At the DFT (LDA) level, Ba2ScSnO6 (Fm-3m, no. 225) shows a volume of 14 Å³ per atom.